Computed values

Task: estimate the DFT (r2SCAN) result for kagome-staircase Ni$_{3}$O$_{8}$V$_{2}$ (remark: the magnetic order is undecided).
Answer: net moment 0.15 μB per atom